DFT results

amorphous InGaZnO4 of low density (5.53 g/cm³), O atom (bonded to 2 In and 1 Zn; 2.84 Å from the defect) at an O vacancy holding one H (charge +1; as H on metal; the missing O was bonded to 1 In, 1 Ga and 2 Zn; nearest metals Ga at 1.9 Å, Zn at 2.0 Å, In at 2.3 Å, Zn at 2.6 Å and Ga at 3.5 Å)
functional: r2SCAN
remark: not checked against measurements; a learned potential made the glass; without the cell's charged background, about 0.2 eV higher per unit of positive charge; with the core hole its sign may differ
initial-state O 1s core-level binding energy shift relative to the O average in the defect-free film: 0.35 eV
O 1s binding energy shift without final-state effects, relative to the same atom in the absence of the defect: 0.27 eV